MgHfOs₂C₄ [P4mm, no. 99] / LDA / density of states within about 0.2 eV of the Fermi level: 0.498 states/eV per atom
CoCu [P-6m2, no. 187] / LDA / density of states within about 0.2 eV of the Fermi level: 1.189 states/eV per atom / mean Fermi velocity: 2.809 10⁵ m/s / spin polarisation near the Fermi level: -66.21 % / largest spin moment on one atom: 1.449 μB
Fe₃CoPd₂ [P3m1, no. 156] / BLYP / density of states within about 0.2 eV of the Fermi level: 1.069 states/eV per atom / spin polarisation near the Fermi level: -69.73 % / largest spin moment on one atom: 2.798 μB
bismuth monoiodide [P6₃/mmc, no. 194] / PBE+D3(BJ) / density of states within about 0.2 eV of the Fermi level: 1.032 states/eV per atom / mean Fermi velocity: 4.738 10⁵ m/s / energy relative to the C2/m (form 1) structure: 770.7 meV/atom